DFT results

Task: estimate the r²SCAN+rVV10 result for the etch step *RhF2 + *F → RhF3(g) (the Rh is an adatom, and takes F from the terrace) on Rh(111) with 1.0 F per nm² on its terrace (0.99 nm² cell) (remark: a structure isn't fully relaxed; r2SCAN+rVV10's magnetism here may be an artefact; the open-shell product is less sure).
Answer: ZPE correction to the reaction energy with products fully separated -0.02 eV